First-principles data

* monoclinic Ca1 Mg5 Se6 (#12), under 8 GPa: HSE06+BSE n at 589 nm including e–h interaction 2.658
* cubic ordered BaZr₀.₅Hf₀.₅O₃ (#225): G0W0+BSE n at 589 nm including e–h interaction 2.195
* rhombohedral H3 Li1 Mg1 (#161), applied [11-20]–[1-100] shear of +0.75%: HSE06+BSE n at 589 nm including e–h interaction 2.218
* tetragonal Ba2 O6 Pb1 Zr1 (#87): HSE06+BSE n at 589 nm including e–h interaction 2.280